- MnLa₃Br₃ in No. 221, spins alternating (110) planes: DFT-PBE (remark: doubtful) net magnetic moment μ 0.0 μB per atom
- Pd₃MnBaB in No. 62: DFT-PBE net magnetic moment μ 0.0 μB per atom
- MnNbB₄ in No. 47, +3% uniaxial strain along [010]: DFT (LDA) net magnetic moment μ 0.0 μB per atom
- NiCl₂ in No. 164, at 3 GPa: rev-vdW-DF2 net magnetic moment μ 0.7 μB per atom